{"compound": "LuPtSn", "space_group": "P-62m", "system": "(10-10) facet, 6.4 Å film", "method": "HISS", "density of states within about 0.2 eV of the Fermi level [states/eV per atom]": 0.529}
{"compound": "ZrNi2Sn", "space_group": "P63/mmc", "system": "(10-10) surface, 3.7 Å film", "method": "HSEsol", "density of states within about 0.2 eV of the Fermi level [states/eV per atom]": 0.413}
{"compound": "ZrAg4", "space_group": "Immm", "system": "(001) surface, 14.5 Å film", "method": "r2SCAN", "density of states within about 0.2 eV of the Fermi level [states/eV per atom]": 0.445}
{"compound": "MgVCo2", "space_group": "P4/mmm", "system": "(1 1 0) facet, 8.1 Å film", "method": "r2SCAN+rVV10", "remark": "doubtful", "density of states within about 0.2 eV of the Fermi level [states/eV per atom]": 0.735, "spin polarisation near the Fermi level [%]": -29.12, "largest spin moment on one atom [μB]": 1.408}
{"compound": "WRu2Zn", "space_group": "P4/mmm", "system": "(110) surface, 8.6 Å film", "method": "optB88-vdW", "density of states within about 0.2 eV of the Fermi level [states/eV per atom]": 0.660}
{"compound": "SnCoGe", "space_group": "F-43m", "system": "(1 1 0) facet, 18.7 Å film", "method": "PBEsol", "remark": "doubtful: the k-mesh, or the interpolation on it, may be too coarse", "density of states within about 0.2 eV of the Fermi level [states/eV per atom]": 0.604}
{"compound": "WCr", "system": "film, in (001) orientation,, about 13 Å thick ({110} on the underlying cubic axes), with V for the outermost Cr", "method": "HSE06", "density of states within about 0.2 eV of the Fermi level [states/eV per atom]": 0.481}
{"compound": "OsOCl2", "space_group": "Immm", "system": "2D sheet, 2 layers", "method": "BEEF-vdW", "density of states within about 0.2 eV of the Fermi level [states/eV per atom]": 0.226}
{"compound": "IrB", "system": "(11-20) film, about 14 Å thick, with Rh for the outermost Ir", "method": "HSE06", "density of states within about 0.2 eV of the Fermi level [states/eV per atom]": 0.311}
{"compound": "TiPd2In", "space_group": "Fm-3m", "system": "(1 1 0) facet, 11.2 Å film", "method": "HISS+SOC", "density of states within about 0.2 eV of the Fermi level [states/eV per atom]": 0.449}
{"compound": "CaLaPdAu", "system": "film, in (110) orientation,, about 10 Å thick, with Ni for the outermost Au", "method": "HSE06", "density of states within about 0.2 eV of the Fermi level [states/eV per atom]": 0.599}
{"compound": "SrZn2AlSi", "space_group": "I4mm", "method": "LDA", "density of states within about 0.2 eV of the Fermi level [states/eV per atom]": 0.234}
{"compound": "Zr3PdAu2Zn3", "space_group": "P-62m", "system": "(10-10) surface, 6.4 Å film", "method": "HSE06", "density of states within about 0.2 eV of the Fermi level [states/eV per atom]": 0.659}
{"compound": "WCo", "space_group": "R-3m", "system": "(11-20) surface, 8.0 Å film", "method": "optB88-vdW", "density of states within about 0.2 eV of the Fermi level [states/eV per atom]": 1.265, "spin polarisation near the Fermi level [%]": -9.49, "largest spin moment on one atom [μB]": 0.868}
{"compound": "Ta4Nb5Rh", "space_group": "P4/mmm", "system": "(1 1 0) facet, 9.2 Å film", "method": "PBEsol", "density of states within about 0.2 eV of the Fermi level [states/eV per atom]": 1.176}
{"compound": "HfTi2Sb", "system": "(001) film, about 8 Å thick (on the ordered crystal's own axes), with Nb for the outermost Ti", "method": "PBEsol", "density of states within about 0.2 eV of the Fermi level [states/eV per atom]": 1.039}